elementary step AlHCl* + * → AlH* + Cl* on Mo(110)
functional: rev-vdW-DF2
remark: this method missed its lab check; further bonds break past the saddle
activation energy from the adsorbed reactant: 0.34 eV

CH2OH(ads) → CH2(ads) + OH(ads) on CoSi2(111) with Si termination
functional: RPBE//rev-vdW-DF2
activation energy from the adsorbed reactant: 0.46 eV

elementary step CH3NHC* + * → CH3NC* + H* on Co(0001)
functional: r2SCAN+rVV10//rev-vdW-DF2
remark: the same calculation in rev-vdW-DF2 missed its lab check
activation energy from the adsorbed reactant: 1.14 eV

decomposition of adsorbed CH2CHC to adsorbed CHCHC and adsorbed H on the silicon-terminated (10-11) face of hexagonal MoSi2
functional: rev-vdW-DF2
remark: this method missed its lab check
activation energy from the adsorbed reactant: 0.58 eV

elementary step CFCOH* + * → CFCO* + H* on Cu(111)
functional: RPBE//rev-vdW-DF2
activation energy from the adsorbed reactant: 1.49 eV
saddle-point energy with respect to the gaseous reactant: -0.35 eV

surface decomposition of SiH2I* to SiHI* + H* on the Si termination of TiSi2(111) in the C54 phase
functional: r2SCAN+rVV10//rev-vdW-DF2
remark: the same calculation in rev-vdW-DF2 missed its lab check
activation energy from the adsorbed reactant: 0.31 eV

reaction Al(CH3CH(CH2)CH3)(EtCp)* → Al(EtCp)* + CH3CH(CH2)CH3* on Al/Co-terminated CoAl(110)
functional: RPBE//rev-vdW-DF2
remark: the program warned about an electronic state
activation energy from the adsorbed reactant: 1.27 eV

the reaction CH3CH* → CH3C* + H* on Al/Rh-terminated RhAl(110)
functional: rev-vdW-DF2
remark: this method missed its lab check
activation energy from the adsorbed reactant: 0.55 eV

dissociation of adsorbed Mo(OH) into adsorbed Mo and adsorbed OH on the Si-terminated Mo3Si(110) surface
functional: r2SCAN+rVV10//rev-vdW-DF2
remark: the same calculation in rev-vdW-DF2 missed its lab check
activation energy from the adsorbed reactant: 0.69 eV

reaction AlH2(EtCp)* → AlH2* + (EtCp)* on Al/Ni-terminated NiAl(110)
functional: RPBE//rev-vdW-DF2
remark: the saddle has no imaginary mode on a rigid slab; the barrier may be far too high, as the path may not begin at the reactant's lowest pose; DFT didn't follow the whole path; the saddle is mainly another motion than the bond's breaking
activation energy from the adsorbed reactant: 1.30 eV
saddle-point energy with respect to the gaseous reactant: 0.06 eV

the reaction CH3CHCH2* → CH2CHCH2* + H* on Ni(111)
functional: rev-vdW-DF2
remark: this method missed its lab check
activation energy from the adsorbed reactant: 0.47 eV
saddle-point energy with respect to the gaseous reactant: -0.64 eV

the reaction CH3CH2CH3* → CH3CH2CH2* + H* on Al/Ir-terminated IrAl(110)
functional: optB88-vdW//rev-vdW-DF2
remark: the same calculation in rev-vdW-DF2 missed its lab check
activation energy from the adsorbed reactant: 0.79 eV
saddle-point energy with respect to the gaseous reactant: 0.38 eV

conversion of surface-bound SiClN(C(CH3)(NCH(CH3)2))(CH(CH3)2) to surface-bound SiN(C(CH3)(NCH(CH3)2))(CH(CH3)2) plus one chlorine adatom on the nickel/silicon-terminated (111) face of NiSi
functional: rev-vdW-DF2
remark: this method missed its lab check; the surface itself rearranges
activation energy from the adsorbed reactant: 0.32 eV

elementary step CH3C(C)C(CH3)CHO* + * → CH3C(C)C(CH3)CO* + H* on Ru(10-15)
functional: r2SCAN+rVV10//rev-vdW-DF2
remark: the same calculation in rev-vdW-DF2 missed its lab check
activation energy from the adsorbed reactant: 0.59 eV

the reaction Mo(NH)F6* → Mo(NH)F5* + F* on Mo/N-terminated β-Mo2N(001)
functional: RPBE//rev-vdW-DF2
activation energy from the adsorbed reactant: 0.06 eV

the reaction CH2NH2* → CH2* + NH2* on Si-terminated NbSi2(10-12)
functional: RPBE//rev-vdW-DF2
activation energy from the adsorbed reactant: 1.19 eV

the reaction CHNH2* → CHNH* + H* on Si-terminated MnP-type RhSi(011) (axes b < a < c)
functional: RPBE//rev-vdW-DF2
remark: the barrier may be too low, as DFT didn't follow the whole path
activation energy from the adsorbed reactant: 0.76 eV

the reaction CH2C* → CHC* + H* on Ir(111)
functional: optB88-vdW//rev-vdW-DF2
remark: the same calculation in rev-vdW-DF2 missed its lab check
activation energy from the adsorbed reactant: 1.50 eV

elementary step CFO* + * → CO* + F* on Rh(111)
functional: rev-vdW-DF2
remark: this method missed its lab check; the saddle is mainly another motion than the bond's breaking
activation energy from the adsorbed reactant: 0.27 eV

reaction Ru(cyclo[CH2CHCHCHCHCH])(C6H6)* → Ru(C6H6)* + cyclo[CH2CHCHCHCHCH]* on Ru/Si-terminated CsCl-type RuSi(110)
functional: r2SCAN+rVV10//rev-vdW-DF2
remark: the same calculation in rev-vdW-DF2 missed its lab check
activation energy from the adsorbed reactant: 1.09 eV

the reaction Co(CO)(NO)* → Co(CO)* + NO* on Co/Si-terminated CoSi(100)
functional: rev-vdW-DF2
remark: this method missed its lab check; an earlier saddle may be higher
activation energy from the adsorbed reactant: 0.75 eV

the reaction Ta(NH2)I4* → Ta(NH2)I3* + I* on N-terminated ε-TaN(10-11)
functional: rev-vdW-DF2
remark: this method missed its lab check; the barrier may be far too high, as the path may not begin at the reactant's lowest pose
activation energy from the adsorbed reactant: 0.66 eV

Al(CH3)2Cl2(ads) → Al(CH3)Cl2(ads) + CH3(ads) on Al3Ta(110) with Al termination
functional: optB88-vdW//rev-vdW-DF2
remark: the same calculation in rev-vdW-DF2 missed its lab check; a lower path, on which other bonds change too, may exist
activation energy from the adsorbed reactant: 1.10 eV

Al(C2H5)Cl(ads) → AlCl(ads) + C2H5(ads) on Al3Ti(110) with Al termination
functional: RPBE//rev-vdW-DF2
activation energy from the adsorbed reactant: 0.44 eV

elementary step CH3CHCH* + * → CH3CCH* + H* on W(110)
functional: rev-vdW-DF2
remark: this method missed its lab check; the saddle is mainly another motion than the bond's breaking
activation energy from the adsorbed reactant: 0.05 eV

the reaction CH2NH2* → CH2* + NH2* on Si-terminated IrSi(011) (axes b < a < c)
functional: rev-vdW-DF2
remark: this method missed its lab check
activation energy from the adsorbed reactant: 0.70 eV

the reaction CH4* → CH3* + H* on Al-terminated θ-CuAl2(001) precovered with 8.2 CH3 per nm², 1.46 nm² cell
functional: RPBE//rev-vdW-DF2
remark: the surface itself rearranges
activation energy from the adsorbed reactant: 3.29 eV
saddle-point energy with respect to the gaseous reactant: 3.34 eV
E_TS(covered) − E_TS(clean), both relative to the gas phase: 1.69 eV

the reaction TiBr2* → TiBr* + Br* on N/Ti-terminated TiN(100)
functional: optB88-vdW//rev-vdW-DF2
remark: the same calculation in rev-vdW-DF2 missed its lab check
activation energy from the adsorbed reactant: 1.41 eV

Ti(C2H5)Br3 dissociation into TiBr3 and C2H5 on the Al-terminated (110) surface of γ-TiAl
functional: optB88-vdW//rev-vdW-DF2
remark: the same calculation in rev-vdW-DF2 missed its lab check
activation energy from the adsorbed reactant: 0.69 eV

elementary step CH2NH(ad) → CH2(ad) + NH(ad) on TiSi(210) terminated by Si atoms (axis order b < c < a)
functional: rev-vdW-DF2
remark: this method missed its lab check
activation energy from the adsorbed reactant: 1.05 eV
saddle-point energy with respect to the gaseous reactant: -0.64 eV

AlCl3F(a) → AlCl2F(a) + Cl(a) on the Al-terminated (100) face of RuAl
functional: RPBE//rev-vdW-DF2
activation energy from the adsorbed reactant: 0.15 eV

hydrogen transfer from CH3NH* to the Sc/Si-terminated ScSi(010) surface (c < a < b axis convention) to give CH2NH* and H*
functional: optB88-vdW//rev-vdW-DF2
remark: the same calculation in rev-vdW-DF2 missed its lab check
activation energy from the adsorbed reactant: 1.27 eV